compound & symmetry & system & functional & result \\
\hline
Mn0.25Co0.75Sn2 & I4/mcm & random alloy & DFT-r2SCAN & average Mn–Mn nearest-neighbor distance 2.75 Å; average Mn–Co nearest-neighbor distance 2.66 Å; average Mn–Sn nearest-neighbor distance 2.82 Å; average Co–Co nearest-neighbor distance 2.78 Å; average Co–Sn nearest-neighbor distance 2.75 Å \\
Zr0.5Hf0.5O2 & P2_1/c & random-alloy phase & DFT-r2SCAN & average Zr–O nearest-neighbor distance 2.16 Å; average Hf–O nearest-neighbor distance 2.15 Å \\